Calculated properties

Task: estimate the DFT-PBEsol result for copper replacing niobium (Cu_Nb) in WC-type niobium nitride (1 in 18).
Answer: density of electronic states g(E) within roughly 0.4 eV on either side of the Fermi level 0.200 states/eV per atom